ordered Hf0.875Ti0.125O2 (space group P-1, no. 2), (111)-oriented surface; band alignment (HSE06, as a correction to r2SCAN); conduction-band discontinuity ΔE_C relative to cubic SiC at the HSE06 level: 1.09 eV; HSE06 hole injection barrier from cubic SiC: 1.35 eV; min(CBO, VBO) vs. cubic SiC (HSE06, most stable face): 1.09 eV
γ-Ca2SiO4 (space group Pnma), (010) surface, against: SiC; band alignment (HSE06, as a correction to r2SCAN) (remark: about 0.4 eV less on a face of like energy); conduction-band discontinuity ΔE_C relative to cubic SiC at the HSE06 level: 4.34 eV